Simulation summary

| formula | symmetry | case | expt. | theory | result |
|---|---|---|---|---|---|
| CuAuSe | Pnma | - | - | r2SCAN+rVV10 | computed energy band gap 0.0 eV |
| NiAs-type NiTe | - | - | formation enthalpy = -8.52 kcal/mol, or -0.185 eV/atom (NiAs type, 298 K), cohesive energy = 660 kJ/mol (heats of formation) | the RPA on formation and cohesion (on r2SCAN's orbitals) | ACFDT-RPA formation energy -0.19 eV atom⁻¹; atomisation energy per atom within the random phase approximation (RPA) 3.42 eV atom⁻¹ |
| CoPd₂ZrO₆ | P6₃/mcm | - | - | r2SCAN+U | cell volume per atom 12 Å³/atom |
| Ba₃FeTiN₄ | P4̄2m | - | - | r²SCAN | magnetic moment per atom 0.0 Bohr magnetons per atom |
| Co₅NiPt₂ | P4/mmm | - | - | r²SCAN | ρ 12.78 g cm⁻³; E_hull (compound itself excluded from the hull) 35 meV atom⁻¹; cohesive energy (E_coh) 5.04 eV atom⁻¹; N(EF) 0.89 per eV per atom |
| Ru₃Pt₃Ga | P6₃/m | - | - | r²SCAN | magnetic moment per atom 0.0 Bohr magnetons per atom |
| Cr6PdGa4 | Cmc21 | - | - | PBEsol+DMFT at 600 K with a fixed double counting | spectral weight on magnetic ions normalised to the total at the poorer edge of the DMFT energy gap, assigned 0 if there is no gap or a broad band sets it 0.00 % |
| Cr₂Nb₈O₇ | I4/mmm | - | - | r²SCAN | cell volume per atom 12 Å³/atom |
| Sc₄MnCo₆Si | P3̄m1 | - | - | r2SCAN+rVV10 | shear modulus of elasticity 34 GPa; elastic modulus 94 GPa |
| Li₁₀Rh₂H₇ | P3̄m1 | reaction: release_H2 | - | the RPA on a reaction (on r2SCAN's orbitals) | RPA decomposition energy per H₂ released 1.82 eV per molecule |
| CdFeInTiO₆ | Pmn2₁ | - | - | r2SCAN+U | bulk modulus K 174 GPa |
| PtAu₂O₅ | Pmma | - | - | r²SCAN | E_form -0.2 eV atom⁻¹ |
| SmAgUO5 | P21/c | - | - | r²SCAN | ρ 7.93 g cm⁻³; E_hull (compound itself excluded from the hull) 17 meV atom⁻¹ |
| ZrW₂O₇ | P2₁/c | - | - | r2SCAN+rVV10 | cell volume per atom 12 Å³/atom |
| Hf₂MoO₆ | P1̄ | - | - | r2SCAN+U | stabilisation energy of the lowest-energy order found (collinear or non-collinear) with respect to the candidate's own magnetic order 0.0 meV per magnetic atom; noncollinear stabilization energy with the crystal structure held fixed 0.0 meV per magnetic atom; noncollinear stabilization energy relative to the most stable collinear configuration 0.0 meV per magnetic atom; energy lowering from the most stable planar or collinear to a non-coplanar spin structure 0.0 meV per magnetic atom; ΔE = E(FM) − E(lowest order, noncollinear included) 0.0 meV per magnetic atom; magnetisation with non-collinear order allowed 0.23 T |
| CuGe2Sb2 | P4/mmm | - | - | r2SCAN+rVV10 | computed energy band gap 0.0 eV |